DFT results

PBEsol (partly with r2SCAN force constants) + T-matrix and Boltzmann transport gives F on Si's site in diamond cubic Si in Fd-3m (charge +1, F relaxed off the site, no free-carrier scattering, 1e20 defects/cm³) (remark: the same calculation in r2SCAN missed its lab check on dopants that give free carriers; from a small supercell, whose images affect the defect strongly; rough, as an atom is too loosely held to be harmonic) a mean phonon-defect scattering rate (1 THz) of 7.8 ns⁻¹, a mean phonon-defect scattering rate (1.5 THz) of 650 ns⁻¹, a mean phonon-defect scattering rate (2 THz) of 79 ns⁻¹, a mean phonon-defect scattering rate (3 THz) of 160 ns⁻¹, a mean phonon-defect scattering rate (4 THz) of 130 ns⁻¹ and a mean phonon-defect scattering rate (6 THz) of 160 ns⁻¹.